Compound & Symmetry & System & Theory & Result \\
\hline
InGa2N3 & Imm2 & temperature: 300 & Boltzmann equation in PET-MAD, on a structure that the potential relaxed and DFT didn't & average κ_L at 300 K (MLIP, BTE) 77.61 W/mK; BTE-calculated κ_latt in the direction of easiest heat flow at 300 K (ML interatomic potential) 96.66 W/mK; phonon thermal conductivity κ_ph in the direction where it is lowest, from the Boltzmann equation with an ML potential at 300 K 64.88 W/mK; ratio of maximum to minimum directional lattice thermal conductivity at 300 K from the Boltzmann transport equation with a machine learning interatomic potential 1.49; Tr(κ_L)/3 of the isotope-pure crystal at 300 K from the phonon Boltzmann equation with an ML interatomic potential 84.79 W/mK; mean relative phonon linewidth at 300 K (BTE, machine-learning potential) 0.20 % \\
ZnTa2O6 (zinc tantalate) & R3 & - & r²SCANh & E_form -2.77 eV atom⁻¹ \\